With LAK on r2SCAN geometries, we obtain for an O atom (bonded to 3 In and 1 Ga; 3.67 Å from the defect) at interstitial H (charge -1; as H on metal; nearest metals In at 1.8 Å, In at 1.9 Å, Ga at 2.8 Å, In at 3.4 Å and Ga at 3.5 Å) in amorphous In-Ga-Zn-O (In:Ga:Zn = 2:1:1) (remark: such values missed their lab check; a learned potential made the glass; usually not the lowest form at this charge) a ¹⁷O C_Q of -3.47 MHz. With LAK on r2SCAN geometries, we obtain for an O atom (bonded to 2 In and 1 Ga; 3.45 Å from the defect) at interstitial H (charge +1; as a hydroxyl; nearest metals Ga at 2.5 Å, In at 2.7 Å, Ga at 2.9 Å, Ga at 3.2 Å and In at 3.2 Å) in amorphous In-Ga oxide (In:Ga = 3:1) (remark: such values missed their lab check; a learned potential made the glass) a ¹⁷O C_Q of 5.56 MHz. Calculations on an O atom (bonded to 1 In, 1 Ga and 1 Zn; 3.51 Å from the defect) at an O vacancy (charge 0; the missing O was bonded to 1 In and 2 Ga; nearest metals Ga at 1.5 Å, In at 1.9 Å, Ga at 2.7 Å, Zn at 3.2 Å and Zn at 3.3 Å) in amorphous InGaZnO4 of low density (4.75 g/cm³) with DFT (r2SCAN) (remark: such values missed their lab check; a learned potential made the glass) yield a ¹⁷O C_Q of 5.26 MHz and a quadrupolar asymmetry of 0.12. With HSE06 on r2SCAN geometries, we obtain for an O atom (bonded to 1 In and 3 Zn; 3.89 Å from the defect) at an O vacancy (charge +2; the missing O was bonded to 3 In and 2 Zn; nearest metals Zn at 2.2 Å, In at 2.4 Å, In at 2.4 Å, Zn at 2.4 Å and In at 2.6 Å) in amorphous In-Zn oxide (In:Zn = 1:2) (remark: such values missed their lab check; a learned potential made the glass) a ¹⁷O C_Q of -3.16 MHz. With DFT (r2SCAN), we obtain for an O atom (bonded to 3 Ga at 1.82 to 1.97 Å) (the higher in coupling of 2 such) in amorphous In-Ga oxide (In:Ga = 1:5) (defect-free, quenched sample 2) (remark: such values missed their lab check; a learned potential made the glass) a ¹⁷O C_Q of 5.71 MHz and a quadrupolar asymmetry of 0.07. Calculations on an O atom (bonded to 2 In, 1 Ga and 1 Zn at 1.87 to 2.37 Å) in amorphous In-Ga-Zn-O (In:Ga:Zn = 3:1:1) (defect-free quenched configuration #3) with HSE06 on r2SCAN geometries (remark: such values missed their lab check; a learned potential made the glass) yield a ¹⁷O C_Q of 4.14 MHz. With HSE06 on r2SCAN geometries, we obtain for an O atom (neighbours In at 2.13 Å (which has 4 O), In at 2.25 Å (5 O), In at 2.27 Å (5 O), In at 2.39 Å (6 O), In at 2.63 Å (4 O); 3.08 Å from the defect) at an O vacancy holding one H (charge -1; as H on metal; the missing O was bonded to 2 In and 1 Zn; nearest metals In at 2.0 Å, Zn at 2.3 Å, In at 2.5 Å, Ga at 2.8 Å and Ga at 3.4 Å) in amorphous In-Ga-Zn-O (In:Ga:Zn = 3:2:1) (remark: such values missed their lab check; a learned potential made the glass; it may ionize in a larger cell; metals trap two of the electrons, and in HSE06 such forms are almost never as stable as charge +1; the sign means little, as η is near 1) a ¹⁷O C_Q of -3.21 MHz and a quadrupolar asymmetry of 0.99. With LAK on r2SCAN geometries, we obtain for an O atom (bonded to 4 In; 3.42 Å from the defect) at an O vacancy holding one H (charge +1; as H on metal; the missing O was bonded to 2 In, 1 Ga and 1 Zn; nearest metals Zn at 1.9 Å, In at 2.2 Å, Ga at 2.4 Å, In at 2.6 Å and Zn at 3.1 Å) in amorphous In-Ga-Zn-O (In:Ga:Zn = 2:1:2) (remark: such values missed their lab check; a learned potential made the glass) a ¹⁷O C_Q of -0.47 MHz. Calculations on an O atom (bonded to 1 In and 3 Zn at 1.93 to 2.11 Å) in amorphous In-Ga-Zn-O (In:Ga:Zn = 5:1:6) (defect-free quenched configuration #3) with LAK on r2SCAN geometries (remark: such values missed their lab check; a learned potential made the glass) yield a ¹⁷O C_Q of -0.80 MHz. With r2SCAN with semicore states, we obtain for an O atom (bonded to 1 In, 1 Ga and 1 Zn at 1.83 to 2.22 Å) in amorphous In-Ga-Zn-O (In:Ga:Zn = 1:1:4) (defect-free quenched configuration #4) (remark: such values missed their lab check; a learned potential made the glass) a ¹⁷O C_Q of 4.90 MHz. With DFT (r2SCAN), we obtain for an O atom (bonded to 1 In, 2 Ga and 1 Zn; to 2 Ga and 1 Zn without the defect; 3.25 Å from the defect) at an O vacancy holding two H (charge 0; as two H on metals; the missing O was bonded to 2 In, 1 Ga and 1 Zn; nearest metals In at 1.6 Å, Ga at 1.8 Å, Zn at 2.7 Å, In at 3.3 Å and Ga at 3.8 Å) in amorphous In-Ga-Zn oxide (In:Ga:Zn = 1:3:2) (remark: such values missed their lab check; a learned potential made the glass; the structure isn't a minimum in HSE06; includes a lasting rearrangement of the glass) a ¹⁷O C_Q of 3.16 MHz and a quadrupolar asymmetry of 0.59. With DFT (r2SCAN), we obtain for an O atom (bonded to 3 In and 1 Zn; 3.42 Å from the defect) at an O vacancy (charge 0; the missing O was bonded to 3 In; nearest metals In at 1.5 Å, In at 1.9 Å, In at 2.6 Å, In at 3.0 Å and In at 3.5 Å) in amorphous In-Ga-Zn oxide (In:Ga:Zn = 10:1:1) (remark: such values missed their lab check; a learned potential made the glass) a ¹⁷O C_Q of 2.28 MHz and a quadrupolar asymmetry of 0.55. Calculations on an O atom (bonded to 2 In and 2 Ga; 3.31 Å from the defect) at an O vacancy holding two H (charge 0; as two H on metals; the missing O was bonded to 1 In and 2 Ga; nearest metals Ga at 1.9 Å, Ga at 2.0 Å, In at 2.2 Å, In at 3.2 Å and Ga at 3.2 Å) in amorphous indium gallium oxide with an atomic In:Ga ratio of 1:1 with HSE06 on r2SCAN geometries (remark: such values missed their lab check; a learned potential made the glass) yield a ¹⁷O C_Q of -3.38 MHz. Calculations on an O atom (bonded to 2 In and 1 Ga; 3.00 Å from the defect) at an O vacancy holding one H (charge +1; as H on metal; the missing O was bonded to 2 In and 1 Ga; nearest metals In at 2.0 Å, In at 2.2 Å, Ga at 2.9 Å, In at 3.3 Å and In at 3.9 Å) in amorphous In-Ga-Zn-O (In:Ga:Zn = 4:1:1) with LAK on r2SCAN geometries (remark: such values missed their lab check; a learned potential made the glass; includes a lasting rearrangement of the glass) yield a ¹⁷O C_Q of 4.43 MHz. Calculations on an O atom (bonded to 2 Ga and 1 Zn at 1.79 to 2.01 Å) in amorphous In-Ga-Zn-O (In:Ga:Zn = 1:2:1) (defect-free quenched configuration #3) with DFT (r2SCAN) (remark: such values missed their lab check; a learned potential made the glass) yield a ¹⁷O C_Q of 4.98 MHz and a quadrupolar asymmetry of 0.65. Calculations on an O atom (bonded to 3 In and 1 Zn; 2.73 Å from the defect) at interstitial H (charge -1; as H on metal; nearest metals Zn at 1.7 Å, In at 1.9 Å, Zn at 2.7 Å, Ga at 2.9 Å and Zn at 3.4 Å) in amorphous In-Ga-Zn-O (In:Ga:Zn = 1:1:2) with DFT (r2SCAN) (remark: such values missed their lab check; a learned potential made the glass; usually not the lowest form at this charge; includes a lasting rearrangement of the glass) yield a ¹⁷O C_Q of -1.36 MHz and a quadrupolar asymmetry of 0.75. Calculations on an O atom (bonded to 4 Zn; 3.20 Å from the defect) at interstitial H (charge -1; as H on metal; nearest metals Zn at 1.6 Å, Zn at 1.7 Å, Zn at 2.2 Å, Zn at 2.8 Å and Zn at 3.2 Å) in amorphous Ga-Zn oxide (Ga:Zn = 1:5) with HSE06 on r2SCAN geometries (remark: such values missed their lab check; a learned potential made the glass; usually not the lowest form at this charge; includes a lasting rearrangement of the glass) yield a ¹⁷O C_Q of 1.53 MHz. With HSE06 on r2SCAN geometries, we obtain for an O atom (bonded to 2 In and 2 Zn; 3.23 Å from the defect) at an O vacancy holding one H (charge +1; as H on metal; the missing O was bonded to 3 In and 1 Zn; nearest metals In at 2.0 Å, In at 2.3 Å, In at 2.5 Å, Zn at 2.6 Å and Zn at 2.6 Å) in amorphous indium zinc oxide with an atomic In:Zn ratio of 1:1 (remark: such values missed their lab check; a learned potential made the glass) a ¹⁷O C_Q of -2.22 MHz. With HSE06 on r2SCAN geometries, we obtain for an O atom (bonded to 2 In and 1 Ga at 1.84 to 2.28 Å) in amorphous In-Ga-Zn-O (In:Ga:Zn = 2:1:3) (defect-free quenched configuration #2) (remark: such values missed their lab check; a learned potential made the glass; the sign means little, as η is near 1) a ¹⁷O C_Q of -4.12 MHz. With HSE06 on r2SCAN geometries, we obtain for an O atom (bonded to 2 In, 1 Ga and 1 Zn; 3.13 Å from the defect) at an O vacancy (charge 0; the missing O was bonded to 1 In, 2 Ga and 1 Zn; nearest metals In at 1.7 Å, Ga at 2.0 Å, Zn at 2.1 Å, Ga at 2.2 Å and In at 3.7 Å) in amorphous In-Ga-Zn-O (In:Ga:Zn = 3:1:2) (remark: such values missed their lab check; a learned potential made the glass; it may ionize in a larger cell) a ¹⁷O C_Q of -2.03 MHz. Calculations on an O atom (bonded to 2 In and 1 Zn; 2.62 Å from the defect) at interstitial H (charge -1; as a hydroxyl; nearest metals Zn at 2.5 Å, In at 2.6 Å, In at 2.8 Å, In at 2.9 Å and In at 2.9 Å) in amorphous In-Zn oxide (In:Zn = 5:1) with DFT (r2SCAN) (remark: such values missed their lab check; a learned potential made the glass; it may ionize in a larger cell; metals trap two of the electrons, and in HSE06 such forms are almost never as stable as charge +1; includes a lasting rearrangement of the glass; the sign means little, as η is near 1) yield a ¹⁷O C_Q of 2.40 MHz and a quadrupolar asymmetry of 0.96. With LAK on r2SCAN geometries, we obtain for an O atom (bonded to 1 In, 1 Ga and 1 Zn; 3.15 Å from the defect) at interstitial H (charge -1; as a hydroxyl; nearest metals Zn at 2.3 Å, Ga at 2.3 Å, Zn at 2.6 Å, Zn at 2.7 Å and In at 2.7 Å) in amorphous In-Ga-Zn-O (In:Ga:Zn = 4:2:3) (remark: such values missed their lab check; a learned potential made the glass; metals trap two of the electrons, and in HSE06 such forms are almost never as stable as charge +1) a ¹⁷O C_Q of 4.24 MHz. Calculations on an O atom (bonded to 4 Ga; 3.07 Å from the defect) at an O vacancy (charge 0; the missing O was bonded to 1 Ga and 2 Zn; nearest metals Ga at 1.4 Å, Zn at 1.6 Å, Zn at 2.2 Å, Ga at 3.1 Å and Ga at 3.5 Å) in amorphous gallium zinc oxide with an atomic Ga:Zn ratio of 1:1 with LAK on r2SCAN geometries (remark: such values missed their lab check; a learned potential made the glass) yield a ¹⁷O C_Q of 2.91 MHz. With HSE06 on r2SCAN geometries, we obtain for an O atom (bonded to 3 In and 1 Zn; 3.18 Å from the defect) at an O vacancy (charge 0; the missing O was bonded to 3 In and 1 Zn; nearest metals In at 1.7 Å, In at 1.8 Å, In at 2.7 Å, Zn at 2.7 Å and In at 3.6 Å) in amorphous In-Ga-Zn oxide (In:Ga:Zn = 5:1:3) (remark: such values missed their lab check; a learned potential made the glass) a ¹⁷O C_Q of 3.42 MHz. Calculations on an O atom (bonded to 2 In and 2 Ga; 2.65 Å from the defect) at an O vacancy (charge +2; the missing O was bonded to 2 In and 1 Ga; nearest metals Ga at 1.8 Å, In at 2.5 Å, In at 2.6 Å, In at 2.9 Å and In at 3.4 Å) in amorphous In-Ga oxide (In:Ga = 2:1) with HSE06 on r2SCAN geometries (remark: such values missed their lab check; a learned potential made the glass; includes a lasting rearrangement of the glass) yield a ¹⁷O C_Q of 4.09 MHz. Calculations on an O atom (bonded to 1 Ga and 2 Zn; 3.83 Å from the defect) at interstitial H (charge -1; as a hydroxyl; nearest metals Zn at 2.4 Å, Zn at 2.4 Å, Zn at 2.6 Å, Zn at 2.7 Å and In at 2.7 Å) in amorphous In-Ga-Zn-O (In:Ga:Zn = 1:3:6) with DFT (r2SCAN) (remark: such values missed their lab check; a learned potential made the glass; it may ionize in a larger cell; metals trap two of the electrons, and in HSE06 such forms are almost never as stable as charge +1) yield a ¹⁷O C_Q of 4.74 MHz and a quadrupolar asymmetry of 0.64. Calculations on an O atom (bonded to 4 In at 2.10 to 2.44 Å) in amorphous In2O3 (a-In2O3) (defect-free quenched configuration #4) with r2SCAN with semicore states (remark: such values missed their lab check; a learned potential made the glass) yield a ¹⁷O C_Q of -2.08 MHz. With HSE06 on r2SCAN geometries, we obtain for an O atom (neighbours Zn at 1.96 Å (which has 4 O), Zn at 1.98 Å (4 O), Zn at 2.13 Å (4 O), In at 2.17 Å (5 O); 2.84 Å from the defect) at an O vacancy (charge 0; the missing O was bonded to 4 Zn; nearest metals Zn at 1.7 Å, Zn at 1.9 Å, Zn at 2.1 Å, Zn at 2.8 Å and Zn at 2.9 Å) in amorphous In-Zn oxide (In:Zn = 1:5) (remark: such values missed their lab check; a learned potential made the glass; it may ionize in a larger cell; the sign means little, as η is near 1) a ¹⁷O C_Q of -4.46 MHz and a quadrupolar asymmetry of 0.94.